DFT-r2SCAN predicts that Ca3Ag3Sb2As (space group P-62m, No. 189) has a Fermi-level DOS projected onto Ca 3d orbitals (per eV per Ca atom) of 0.002, a Fermi-level DOS projected onto Ag 4d orbitals (per eV per Ag atom) of 0.001, a Fermi-level DOS projected onto Sb 5s orbitals (per eV per Sb atom) of 0.00, a Fermi-level DOS projected onto Sb 5p orbitals (per eV per Sb atom) of 0.004, a Fermi-level DOS projected onto As 4s orbitals (per eV per As atom) of 0.002 and a Fermi-level DOS projected onto As 4p orbitals (per eV per As atom) of 0.010.